Calculated properties

| Formula | Case | Functional | Remark | Electronic energy of the product complex relative to the separated reactants [kJ/mol] |
|---|---|---|---|---|
| aqueous Si–N cleavage of the SiH(OH)2-NHSiH3 cluster model of SiN_x with water as the reactant and NH3 as the promoter | 3 added explicit waters, c(etchant) = 1 mol/L, along the associative path | ωB97M-V/SMD//B3LYP-D4 | this method missed its lab check | -73.8 |